r2SCAN+rVV10 run on Ta(NMe2)5 adsorbed on Si(110), with one H on each top Si atom, adsorbed without dissociation, 0.80/nm² finished: sum of the net atomic Bader charges over the adsorbate = -0.01 e, vacuum level shift ΔE_vac due to adsorption = -0.36 eV
rev-vdW-DF2 run on atomic H adsorbed on Ir(111) precovered with 5.8 O per nm², 1.03 nm² cell finished: Bader net charge Q_ads = -0.05 e, ΔΦ_ads = 0.01 eV, wavenumber of the stiffest harmonic adsorbate mode = 2123 cm⁻¹